r2SCAN meta-GGA run on C2SiTi (space group P3m1), uniaxial strain ∥ [11-20]: +1.5% (remark: doubtful: the k-points may have missed a band edge, or a crossing of bands) finished: electron effective mass m* = 0.30 m_e
DFT (PBEsol) run on hexagonal La2O2S (space group P-3m1), (0001) biaxial strain, ε = +4.5% finished: electron effective mass m* = 0.97 m_e
DFT (PBE) run on AgPS4Zn (space group I-4) (remark: doubtful) finished: electron effective mass m* = 0.39 m_e
PBE+D3(BJ) run on zinc-blende GaP (space group F-43m), -2.25% biaxial (001) strain at constant perpendicular cell length finished: electron effective mass m* = 0.32 m_e; vs measured: GaP (F-43m): electron mass = 0.25 m_e (n-type, cyclotron mass, B along [100], pulsed-field cyclotron resonance)
DFT (PBEsol) run on zinc-blende InP, (001) biaxial strain, ε = -1.5% finished: electron effective mass m* = 0.05 m_e; vs measured: unstrained InP (zincblende, F-43m): electron mass = 0.078 m_e
optB88-vdW run on rock-salt CaSe (space group Fm-3m), +2.25% uniaxial strain along [001] (remark: doubtful) finished: electron effective mass m* = 0.40 m_e
DFT (PBEsol) run on Sn3SiO8 (space group Immm) finished: electron effective mass m* = 0.22 m_e
MS2 run on fluorite CeO2 (remark: doubtful) finished: electron effective mass m* = 3.16 m_e